Computed values

compound; system; theory; remark; initial-state O 1s binding energy relative to the average for oxygen in the defect-free film [eV]; O 1s binding energy shift without final-state effects, relative to the same atom in the absence of the defect [eV]
InGaZnO4 in the amorphous state; "O atom (bonded to 2 Ga and 2 Zn; 2.44 Å from the defect) at interstitial H (charge -1; as H on metal; nearest metals Zn at 1.7 Å, Ga at 1.8 Å, Zn at 2.7 Å, Ga at 2.9 Å and Zn at 3.0 Å)"; DFT (r2SCAN); "not checked against measurements; a learned potential made the glass; usually not the lowest form at this charge; without the cell's charged background, about 0.2 eV higher per unit of positive charge; with the core hole its sign may differ"; 0.06; 0.05